Computed values

We ran LDA on a Mo₂W(0 1 0) slab [Cmmm, #65] (6.6 Å thin film) and found that its mean distance to the nearest neighbour is 2.633 Å, its distance between the film's outermost nuclei is 4.270 Å and its shortest distance between two atoms is 2.624 Å.